First-principles data

When *CH2CH2OH → *CH2CHOH + *H over Rh(111) is calculated with optB88-vdW//rev-vdW-DF2 (remark: not checked against measurements), the energy of reaction with all species adsorbed separately is -0.19 eV. We ran HSE06-D3(BJ)//r2SCAN+rVV10 on the reaction H* + H* → H2(g) (recombinative desorption) at an atom of a step's edge and the lower terrace's nearest (Si-H and C-H) on 4H-SiC(000-1) with bilayer steps and an adsorbed H layer (periodic surface cell, 2.62 nm²) (remark: not checked against measurements; a state with two lone dangling bonds may have a lower, spin-polarized form) and found that its reaction energy to the separated products is 3.82 eV. We ran ωB97M-V//r2SCAN+rVV10 on the reaction [C6H4N3]* + Ru(tmm)(CO)3 → [C6H4N3]Ru(tmm)(CO)2* + CO (Ru(tmm)(CO)3 = tricarbonyl(trimethylenemethane)ruthenium) at a full inhibitor layer of benzotriazole (bound by benzotriazole + OH* → C6H4N3* + H2O; 2.1 per nm²) on amorphous SiO2 with 4.1 OH per 100 Å² of surface (simulation cell cross-section 1.45 nm²) (remark: not checked against measurements; one patch of a glass that a learned potential made; the separated products may be too high; the slab has a lower form) and found that its reaction energy including product desorption, relative to the separated reactants is 0.07 eV. When the reaction Co(iPr-dad)2* → Co(CH3CH(CH3)NCHCHNC(CH3)CH3)(iPr-dad)* + H* on Al/Co-terminated CoAl(110) (iPr-dad: 1,4-diisopropyl-1,4-diazabutadiene) is calculated with optB88-vdW//rev-vdW-DF2 (remark: this method puts whole depositions too far uphill; the program warned about an electronic state), the energy of reaction with all species adsorbed separately is -1.97 eV. We ran ωB97M-V//r2SCAN+rVV10 on the etch step (*Si)GeH(OH)2 → *SiH + Ge(OH)2(g) (Ge(OH)2 leaving) on Si(111) with one H bonded to every outermost Si atom (1.15 nm^2 surface supercell) (remark: not checked against measurements) and found that its reaction energy excluding product desorption is 0.37 eV. We ran rev-vdW-DF2//r2SCAN+rVV10 on the reaction HfCl4 → HfCl3* + Cl* at a full inhibitor layer of thiophene (bound by thiophene → C4H4S*; 2.5 per nm²) on clean (0001) facet of Ru (simulation cell cross-section 1.57 nm²) (remark: not checked against measurements) and found that its ΔE, separated reactants → adsorbed products is -0.86 eV. We ran rev-vdW-DF2 on the SiCl2N(CH3)2* fragmentation step giving N(CH3)2* + SiCl2* on a CoSi(100) slab with an Co/Si mixed termination (remark: not checked against measurements) and found that its energy of reaction with all species adsorbed separately is 0.47 eV. When Ir(C2H4)(acac)* → Ir(C2H4)* + acac* on Ir(211) (acac: acetylacetonate) is calculated with r2SCAN+rVV10//rev-vdW-DF2 (remark: this method puts whole depositions too far uphill), the energy of reaction with all species adsorbed separately is -0.59 eV. We ran r2SCAN+rVV10//rev-vdW-DF2 on *HCO → *CH + *O over Mo(110) (remark: not checked against measurements) and found that its energy of reaction with all species adsorbed separately is -2.01 eV. When the reaction Ta(CH3)3Cl2* + AlCl2* → Ta(CH3)3Cl* + AlCl3* on Al-terminated Al3Ta(110) is calculated with r2SCAN+rVV10//rev-vdW-DF2 (remark: this method puts whole depositions too far uphill; an adsorbed state has a lower form, perhaps behind a barrier), the energy of reaction with all species adsorbed separately is -2.40 eV. We ran optB88-vdW//rev-vdW-DF2 on CHNH2* → CNH2* + H* on the Ni/Si-terminated NiSi(010) surface (lattice parameters b < a < c) (remark: not checked against measurements) and found that its energy of reaction with all species adsorbed separately is 0.30 eV. When the reaction RuO4 → RuO3* + O* at a full inhibitor layer of acetylacetone (enol) (bound by Hacac → C5H7O2* + ½ H2; 3.4 per nm²), less one molecule per cell, on clean (100) surface of TiN (simulation cell cross-section 1.78 nm²) is calculated with r2SCAN+rVV10 (remark: not checked against measurements; its electronic state is in doubt; other bonds change too), the ΔE, separated reactants → adsorbed products is -7.46 eV. We ran rev-vdW-DF2//r2SCAN+rVV10 on the reaction HfCp(NMe2)3 → C11H22HfN3* + H* (by C-H scission; HfCp(NMe2)3 = (cyclopentadienyl)tris(dimethylamido)hafnium) at a full inhibitor layer of thiophene (bound by thiophene → C4H4S*; 2.7 per nm²) on clean (110) facet of W (simulation cell cross-section 1.48 nm²) (remark: not checked against measurements; a product has no bond to the surface, and might desorb) and found that its ΔE, separated reactants → adsorbed products is 0.00 eV. When the reaction O-H* + O-ZnEt* → (O)2Zn* + C2H6 (later ligand exchange; following O-H* + ZnEt2 → O-ZnEt* + C2H6; the grafted Zn is bonded to one O and one OH of the surface) on hydroxylated wurtzite ZnO(0001), OH_br density = 5.6 nm⁻² (br = bridging) (periodic surface cell, 1.08 nm²) is calculated with rev-vdW-DF2//r2SCAN+rVV10 (remark: not checked against measurements; may be largely strain; the polar slab has an unscreened field), the reaction energy to the separated products is 0.84 eV, the surface reaction energy excluding product desorption is 0.67 eV and the E_des of the gaseous product is 0.17 eV. We ran rev-vdW-DF2 on WO2I2* → WOI2* + O* on the Si-terminated tetragonal WSi2(112) surface (remark: this method puts whole depositions too far uphill; the surface itself rearranges) and found that its energy of reaction with all species adsorbed separately is -0.28 eV. We ran r2SCAN+rVV10//rev-vdW-DF2 on the elementary step AlF3* → AlF2* + F* at the Al/Ni-terminated (110) surface of NiAl (remark: this method puts whole depositions too far uphill) and found that its energy of reaction with all species adsorbed separately is 0.81 eV. When Ta(CH3O)2(ads) → Ta(CH3O)(ads) + CH3O(ads) on TaSi2(10-12) with Si termination is calculated with r2SCAN+rVV10//rev-vdW-DF2 (remark: this method puts whole depositions too far uphill), the energy of reaction with all species adsorbed separately is -0.22 eV. We ran RPBE//rev-vdW-DF2 on the elementary step CH3CH2CH2CH3* → CH3CH2CH2CH2* + H* at the Al/Rh-terminated (110) surface of RhAl (remark: not checked against measurements) and found that its energy of reaction with all species adsorbed separately is 0.52 eV. When CHCHCCH(ads) → CHCCH(ads) + CH(ads) on hexagonal MoSi2(10-11) (Si termination) is calculated with RPBE//rev-vdW-DF2 (remark: not checked against measurements), the energy of reaction with all species adsorbed separately is 0.07 eV. We ran r2SCAN+rVV10 on the reaction O-H* + HfCp2Me2 → O-Hf(C5H5)Me2* + CpH (HfCp2Me2 = bis(cyclopentadienyl)dimethylhafnium) at a full inhibitor layer of acetic acid (bound by AcOH + OH* → C2H3O2* + H2O; 6.7 per nm²), less one molecule per cell, on amorphous HfO2 with 6.7 OH per nm² (1.19 nm² cell) (remark: not checked against measurements; a surface atom is drawn up, over an unknown barrier; one patch of a glass that a learned potential made) and found that its ΔE, separated reactants → adsorbed products is -0.48 eV and its reaction energy including product desorption, relative to the separated reactants is -0.14 eV. We ran rev-vdW-DF2 on splitting of chemisorbed CC(O)CC(CF2)O into adsorbed CCCC(CF2)O and an oxygen adatom on Al-terminated θ-CuAl2(001) (remark: not checked against measurements; the surface itself rearranges) and found that its energy of reaction with all species adsorbed separately is -1.52 eV. When the reaction HCHO* → HCO* + H* on Si-terminated PtSi(011) (axes b < a < c) is calculated with r2SCAN+rVV10//rev-vdW-DF2 (remark: not checked against measurements), the energy of reaction with all species adsorbed separately is 0.43 eV. We ran RPBE//rev-vdW-DF2 on the reaction SiCl2CH2CHCH2* → CH2CHCH2* + SiCl2* on Si-terminated CoSi2(111) (remark: not checked against measurements) and found that its energy of reaction with all species adsorbed separately is 0.09 eV. We ran rev-vdW-DF2 on CH3NH2* dissociation to CH2NH2* + H* on Ni-terminated δ-Ni2Si(100) (cell axes ordered b < a < c) (remark: not checked against measurements) and found that its energy of reaction with all species adsorbed separately is 0.56 eV.